First-principles data

Q: What does r²SCAN give for the (001) surface of NiCu16ZnGe6 (Pm) (remark: on the Cu2ZnGe3 side of (001), next to Cu and Ni)?
A: The E_ads(dissociated H₂, adjacent fragments, r2SCAN) is -0.03 eV.

Q: What does r²SCAN give for the (0001) NiRhCu₂ZnAl₃ surface (No. 160) (remark: on the first side of (0001), next to Cu and Zn)?
A: The E_ads(dissociated H₂, adjacent fragments, r2SCAN) is -0.37 eV.

Q: What does r²SCAN give for the (001) surface of Mn3Sc4Cr2O12 (I41/amd) (remark: on (001), next to Mn)?
A: The E_ads(dissociated H₂, adjacent fragments, r2SCAN) is 1.57 eV.

Task: estimate the r²SCAN result for the (112) surface of CuAlSn2As4 (I-42m) (remark: on the As side of (112), next to As).
Answer: E_ads(dissociated H₂, adjacent fragments, r2SCAN) -1.44 eV

Q: What does r²SCAN give for the (101) Li₂NiZnSb₂ surface (No. 122) (remark: on the first side of (101), next to Li and Ni)?
A: The E_ads(dissociated H₂, adjacent fragments, r2SCAN) is -0.57 eV.

Q: What does r²SCAN give for the (100) K₆Bi₂O surface (No. 12) (remark: on (100), next to K and O)?
A: The E_ads(dissociated H₂, adjacent fragments, r2SCAN) is -0.79 eV.

Q: What does r²SCAN give for the (0001) SrLa₂Y₅NiBi₆S₂ surface (No. 186) (remark: on the first side of (0001), next to La and Sr)?
A: The E_ads(dissociated H₂, adjacent fragments, r2SCAN) is -1.53 eV.

Task: estimate the r²SCAN result for the (0001) Ti₂Al₂C surface (No. 164) (remark: on (0001), next to Al).
Answer: E_ads(dissociated H₂, adjacent fragments, r2SCAN) 0.04 eV

Q: What does r²SCAN give for the (101) Rb₃Cr₇O₁₂ surface (No. 12) (remark: on (101), next to Cr)?
A: The E_ads(dissociated H₂, adjacent fragments, r2SCAN) is -0.77 eV.

Q: What does r²SCAN give for the (010) double perovskite La₂MgZrO₆ surface (remark: on (010), nearest to O and Zr)?
A: The E_ads(dissociated H₂, adjacent fragments, r2SCAN) is -0.36 eV.

Q: What does r²SCAN give for the (0001) Pd₆Ge₂S surface (No. 189) (remark: on the Pd3Ge2 side of (0001), next to Pd)?
A: The E_ads(dissociated H₂, adjacent fragments, r2SCAN) is 0.14 eV.

Task: estimate the r²SCAN result for the (102) ThMnAsN surface (No. 129) (remark: on (102), nearest to N and Th).
Answer: E_ads(dissociated H₂, adjacent fragments, r2SCAN) -0.45 eV